Simulation summary

At the PW91 level, the (010) surface of orthorhombic InS in Pnnm (21.4 Å film) shows a calculated energy band gap of 0.00 eV. Experimentally, bulk InS (orthorhombic, Pnnm) has a band gap of 1.9 eV.